Computed values

| Formula | Case | Theory | Remark | SD over atoms of the Zn 1s chemical shift (initial state) [eV] | Initial-state min(EB) − ⟨EB⟩ for Zn 1s [eV] | Largest upward shift of the Zn 1s core-level binding energy from its site-averaged value (initial-state model) [eV] |
|---|---|---|---|---|---|---|
| amorphous InGaZnO4 | 24 Zn atoms, no defects, quench #8 | r²SCAN | not checked against measurements; a learned potential made the glass | 0.33 | -0.60 | 0.90 |
| amorphous multicomponent oxide with In, Ga and Zn cations in a mole ratio of 4:2:3 | 24 Zn atoms, no defects, quench #4 | r²SCAN | not checked against measurements; a learned potential made the glass | 0.25 | -0.62 | 0.38 |